Calculated properties

crystal & system & method & remark & result \\
\hline
gas-phase reaction Pt(CO)3(PF3) → Pt(CO)2(PF3) + CO & - & a collision-limit estimate on PBE0-D3(BJ) & not checked against measurements & log10 of the upper limit to the high-pressure-limit rate constant (s⁻¹) at 200 °C 10.5; log10 of the upper limit to the high-pressure-limit rate constant (s⁻¹) at 300 °C 12.0; log10 of the upper limit to the high-pressure-limit rate constant (s⁻¹) at 400 °C 13.0 \\
gas-phase reaction W(NtBu)2Et2 → W(NtBu)2Et + Et & - & a collision-limit estimate on ωB97M-V//PBE0-D3(BJ) & not checked against measurements & log10 of the upper limit to the high-pressure-limit rate constant (s⁻¹) at 200 °C -14.0; log10 of the upper limit to the high-pressure-limit rate constant (s⁻¹) at 300 °C -8.0; log10 of the upper limit to the high-pressure-limit rate constant (s⁻¹) at 400 °C -3.8 \\
gas-phase reaction Mo(EtCp)2H2 → Mo(EtCp)H2 + EtCp & - & a collision-limit estimate on ωB97M(2)//PBE0-D3(BJ) & not checked against measurements; far from the other functionals; a ground state's spin is unsure & log10 of the upper limit to the high-pressure-limit rate constant (s⁻¹) at 200 °C -36.1; log10 of the upper limit to the high-pressure-limit rate constant (s⁻¹) at 300 °C -25.6; log10 of the upper limit to the high-pressure-limit rate constant (s⁻¹) at 400 °C -18.3 \\
gas-phase reaction NiBr2 → NiBr + Br & - & a collision-limit estimate on ωB97M-V//PBE0-D3(BJ) & not checked against measurements & log10 of the upper limit to the high-pressure-limit rate constant (s⁻¹) at 200 °C -15.3; log10 of the upper limit to the high-pressure-limit rate constant (s⁻¹) at 300 °C -9.7; log10 of the upper limit to the high-pressure-limit rate constant (s⁻¹) at 400 °C -5.8 \\
gas-phase reaction [In(SH)3]2 → 2 In(SH)3 & - & a collision-limit estimate on r2SCAN-D4//PBE0-D3(BJ) & not checked against measurements & log10 of the upper limit to the high-pressure-limit rate constant (s⁻¹) at 200 °C 5.6; log10 of the upper limit to the high-pressure-limit rate constant (s⁻¹) at 300 °C 7.9; log10 of the upper limit to the high-pressure-limit rate constant (s⁻¹) at 400 °C 9.5 \\
gas-phase reaction TeH(hmds) → TeH + hmds & hmds: bis(trimethylsilyl)amido & a collision-limit estimate on ωB97M-V//PBE0-D3(BJ) & not checked against measurements; spin-orbit coupling is treated only roughly & log10 of the upper limit to the high-pressure-limit rate constant (s⁻¹) at 200 °C -6.2; log10 of the upper limit to the high-pressure-limit rate constant (s⁻¹) at 300 °C -1.9; log10 of the upper limit to the high-pressure-limit rate constant (s⁻¹) at 400 °C 1.1 \\
gas-phase reaction COF2 → COF + F & - & a collision-limit estimate on ωB97M-V//PBE0-D3(BJ) & not checked against measurements & log10 of the upper limit to the high-pressure-limit rate constant (s⁻¹) at 200 °C -38.7; log10 of the upper limit to the high-pressure-limit rate constant (s⁻¹) at 300 °C -28.8; log10 of the upper limit to the high-pressure-limit rate constant (s⁻¹) at 400 °C -21.9 \\
the gas-phase reaction Fe(allyl)2 → Fe(allyl) + allyl & - & a collision-limit estimate on PBE0-D3(BJ) & not checked against measurements; a ground state's spin is unsure & log10 of the upper limit to the high-pressure-limit rate constant (s⁻¹) at 200 °C -14.6; log10 of the upper limit to the high-pressure-limit rate constant (s⁻¹) at 300 °C -8.6; log10 of the upper limit to the high-pressure-limit rate constant (s⁻¹) at 400 °C -4.3 \\
gas-phase reaction Mo(O)Me4 → Mo(O)Me3 + Me & - & a collision-limit estimate on ωB97M-V//PBE0-D3(BJ) & not checked against measurements & log10 of the upper limit to the high-pressure-limit rate constant (s⁻¹) at 200 °C 5.0; log10 of the upper limit to the high-pressure-limit rate constant (s⁻¹) at 300 °C 7.5; log10 of the upper limit to the high-pressure-limit rate constant (s⁻¹) at 400 °C 9.2 \\
gas-phase reaction InF2(OH) → InF(OH) + F & - & a collision-limit estimate on r2SCAN-D4//PBE0-D3(BJ) & not checked against measurements & log10 of the upper limit to the high-pressure-limit rate constant (s⁻¹) at 200 °C -30.1; log10 of the upper limit to the high-pressure-limit rate constant (s⁻¹) at 300 °C -21.9; log10 of the upper limit to the high-pressure-limit rate constant (s⁻¹) at 400 °C -16.1 \\
the gas-phase reaction Rh(MeCp)(chd) → Rh(MeCp) + chd & chd: 1,3-cyclohexadiene & a collision-limit estimate on ωB97M(2)//PBE0-D3(BJ) & not checked against measurements & log10 of the upper limit to the high-pressure-limit rate constant (s⁻¹) at 200 °C -20.8; log10 of the upper limit to the high-pressure-limit rate constant (s⁻¹) at 300 °C -13.5; log10 of the upper limit to the high-pressure-limit rate constant (s⁻¹) at 400 °C -8.4 \\
gas-phase reaction AsCl → As + Cl & - & a collision-limit estimate on PBE0-D3(BJ) & not checked against measurements & log10 of the upper limit to the high-pressure-limit rate constant (s⁻¹) at 200 °C -20.1; log10 of the upper limit to the high-pressure-limit rate constant (s⁻¹) at 300 °C -14.1; log10 of the upper limit to the high-pressure-limit rate constant (s⁻¹) at 400 °C -9.8 \\
the gas-phase reaction PtMe2(PMe3)2 → PtMe(PMe3)2 + Me & - & a collision-limit estimate on PBE0-D3(BJ) & not checked against measurements & log10 of the upper limit to the high-pressure-limit rate constant (s⁻¹) at 200 °C -10.4; log10 of the upper limit to the high-pressure-limit rate constant (s⁻¹) at 300 °C -5.1; log10 of the upper limit to the high-pressure-limit rate constant (s⁻¹) at 400 °C -1.4 \\
gas-phase reaction HfH(OMe)3 → HfH(OMe)2 + OMe & - & a collision-limit estimate on ωB97M(2)//PBE0-D3(BJ) & not checked against measurements & log10 of the upper limit to the high-pressure-limit rate constant (s⁻¹) at 200 °C -38.3; log10 of the upper limit to the high-pressure-limit rate constant (s⁻¹) at 300 °C -28.2; log10 of the upper limit to the high-pressure-limit rate constant (s⁻¹) at 400 °C -21.1 \\
the gas-phase reaction Pd(CO)4 → Pd(CO)3 + CO & - & a collision-limit estimate on ωB97M-V//PBE0-D3(BJ) & not checked against measurements; at the collision or kT/h limit & log10 of the upper limit to the high-pressure-limit rate constant (s⁻¹) at 200 °C 13.0; log10 of the upper limit to the high-pressure-limit rate constant (s⁻¹) at 300 °C 13.1 \\
gas-phase reaction TaCl4(NHiPr) → TaCl4 + NHiPr & - & a collision-limit estimate on CCSD(T)//PBE0-D3(BJ) & not checked against measurements & log10 of the upper limit to the high-pressure-limit rate constant (s⁻¹) at 200 °C -18.4; log10 of the upper limit to the high-pressure-limit rate constant (s⁻¹) at 300 °C -11.7; log10 of the upper limit to the high-pressure-limit rate constant (s⁻¹) at 400 °C -7.0 \\